First-principles data

TiTa$_2$C$_2$ (titanium tantalum carbide) [#15], (110) surface, t$_{film}$ = 17.7 Å / PET-OMAD-S (machine-learned potential) / surface energy γ: 3.71 J/m2
BaSrPtGe (barium strontium platinum germanide) [#160], (11-20) surface, t$_{film}$ = 8.8 Å / DFT (r2SCAN) / surface energy γ: 0.61 J/m2
MgCd3S2Te2 [Cm], (010) surface, 10.9 Å film / DFT-PBEsol / surface energy γ: 0.34 J/m2
RhPtNi2 [I-4m2], (100) surface, 5.5 Å film / DFT-PBEsol / surface energy γ: 2.50 J/m2
Y$_3$Sc$_2$InN$_6$ (yttrium scandium indium nitride) [#65], (010) surface, t$_{film}$ = 7.1 Å / DFT-PBEsol / surface energy γ: 1.16 J/m2
intermetallic YScIr [#189], (10-10) surface, t$_{film}$ = 6.1 Å / hybrid DFT (HSE06) (remark: doubtful: it includes the strain energy of another functional's geometry) / surface energy γ: 1.26 J/m2
Cd$_3$Hg$_2$S$_4$Te [#44], (010) surface, t$_{film}$ = 8.5 Å / DFT-PBEsol / surface energy γ: 0.29 J/m2
La$_6$CO$_5$ [#12], (010) surface, t$_{film}$ = 10.9 Å / HISS (remark: doubtful: it includes the strain energy of another functional's geometry) / surface energy γ: 1.09 J/m2
MnMoP$_2$ (manganese molybdenum phosphide) [#194], (11-20) surface, t$_{film}$ = 4.8 Å / HSE12 (remark: doubtful: it includes the strain energy of another functional's geometry) / surface energy γ: 1.83 J/m2
In$_4$GaAs$_3$Sb$_2$ [#8], (010) surface, t$_{film}$ = 8.7 Å / DFT (r2SCAN) / surface energy γ: 0.47 J/m2
RuPdGa2 [Fm-3m], (110) surface, 4.3 Å film / DFT (r2SCAN) / surface energy γ: 1.39 J/m2
LaRu2SiAs [I4mm], (100) surface, 8.4 Å film / r²SCAN+SOC (remark: doubtful: it includes the strain energy of another functional's geometry) / surface energy γ: 1.78 J/m2
HfZr$_2$TiN$_4$ (hafnium zirconium titanium nitride) [#156], (11-20) surface, t$_{film}$ = 6.2 Å / MS1 (remark: doubtful: it includes the strain energy of another functional's geometry) / surface energy γ: 2.37 J/m2
VGa3 [I4/mmm], (100) surface, 9.2 Å film / DFT (LDA) (remark: doubtful: it includes the strain energy of another functional's geometry) / surface energy γ: 1.78 J/m2
NaLiTe (sodium lithium telluride) [#62], (010) surface, t$_{film}$ = 6.8 Å / DFT (r2SCAN) / surface energy γ: 0.45 J/m2
CuIn$_2$Se$_3$Cl [#8], (010) surface, t$_{film}$ = 10.2 Å / DFT (LDA) (remark: doubtful: it includes the strain energy of another functional's geometry) / surface energy γ: 0.54 J/m2
CaMg$_2$P$_2$O$_8$ [#147], (10-11) surface, t$_{film}$ = 3.8 Å / AM05 (remark: doubtful: it includes the strain energy of another functional's geometry) / surface energy γ: 0.49 J/m2
intermetallic TaRh$_2$Al [#139], (100) surface, t$_{film}$ = 8.1 Å / DFT-PBEsol / surface energy γ: 2.53 J/m2
Z phase (NbCrN), (101) surface, t$_{film}$ = 5.5 Å / DFT (r2SCAN) / surface energy γ: 3.66 J/m2
CuInO$_3$ (copper indium oxide) [#160], (11-20) surface, t$_{film}$ = 10.2 Å / r²SCAN+D4 (remark: doubtful: the cells may differ in a second way, such as a distortion that only some of them made, so their differences needn't come from the stated change) / surface energy γ: 0.95 J/m2
TlHfS2F [P21/m], (010) surface, 12.7 Å film / HISS+SOC (remark: doubtful: it includes the strain energy of another functional's geometry) / surface energy γ: 0.50 J/m2
intermetallic SrCuIn$_3$ [#107], (100) surface, t$_{film}$ = 6.7 Å / DFT-PBEsol / surface energy γ: 0.81 J/m2
Y5Ru4Ni [P4/mmm], (110) surface, 7.1 Å film / DFT (r2SCAN) / surface energy γ: 1.71 J/m2
La2ZnSi [P21/m], (010) surface, 10.3 Å film / r²SCAN+SOC (remark: doubtful: it includes the strain energy of another functional's geometry) / surface energy γ: 1.02 J/m2